DFT results

amorphous Ga-Zn oxide (Ga:Zn = 2:1), Ga atom (bonded to 4 O; 3.33 Å from the defect) at interstitial H (charge +1; as a hydroxyl; nearest metals Ga at 2.3 Å, Ga at 2.4 Å, Ga at 2.6 Å, Ga at 3.3 Å and Ga at 3.3 Å)
functional: r²SCAN
remark: not checked against measurements; a learned potential made the glass; without the cell's charged background, about 0.2 eV higher per unit of positive charge; with the core hole its sign may differ
initial-state contribution to the Ga 1s binding energy shift from the average over Ga atoms in the defect-free film: 0.29 eV
Ga 1s binding energy shift without final-state effects, relative to the same atom in the absence of the defect: 0.01 eV

decomposition of surface-bound MoOCl3 to surface-bound MoCl3 and O on Mo(110) with 14.3 coadsorbed Al atoms per nm², cell cross-section 1.12 nm^2
functional: harmonic transition-state theory on r2SCAN+rVV10//rev-vdW-DF2
remark: the same calculation in rev-vdW-DF2 missed its lab check on clean surfaces' barriers; may be too fast, as any rise to the separated fragments isn't counted; further bonds break past the saddle
log₁₀ of the surface reaction probability per collision from the gas phase at 300 °C: 0.0

first transition state in the aqueous cleavage of the Ge-Ge bond of Ge(GeH3)(OH)2-GeH3 (a cluster model of germanium) by F⁻, 4 further explicit waters, etchant at 1 mol/L, associative path; at this point: Ge-F forms
functional: B3LYP-D4/C-PCM
r(Ge–Ge_leaving): 2.443 Å
imaginary-mode frequency ν_i (magnitude): 60 cm⁻¹
incipient Ge–F bond length: 2.637 Å
entering group–reaction centre–leaving group angle: 85 deg

layered hexagonal phase of GaN containing beryllium at 8.33% and germanium at 8.33% of the cation sites, constrained to stay flat, stress-free, Ga40Be4Ge4N48 SQS supercell, one configuration
functional: r2SCAN+rVV10
remark: not checked against measurements
a: 3.250 Å
c: 4.750 Å